Simulation summary

Calculations on La2AgIn (#225) with r2SCAN yield an interband contribution to ε2 at 3 eV of 9.1 and an interband contribution to ε2 at 5 eV of 5.0.
With r2SCAN, we obtain for GdCuGa3 (#107) a Gd 5d PDOS at EF (states/eV/Gd atom) of 0.45, a Gd 4f PDOS at EF (states/eV/Gd atom) of 0.041, a Cu 3d PDOS at EF (states/eV/Cu atom) of 0.069, a Ga 4s PDOS at EF (states/eV/Ga atom) of 0.026 and a Ga 4p PDOS at EF (states/eV/Ga atom) of 0.19.